crystal; theory; remark; s.d. of the 0/-2 charge transition level (CTL) among sites beside voids [eV]; s.d. of the 0/-1 charge transition level (CTL) among sites beside voids [eV]; s.d. of the -1/-2 charge transition level (CTL) among sites beside voids [eV]
interstitial O₂ in amorphous Ga-Zn-O (Ga:Zn = 2:1); DD-PBE0; "a learned potential made the glass; not checked against measurements, and a related check on crystals missed"; 0.32; 0.48; 0.34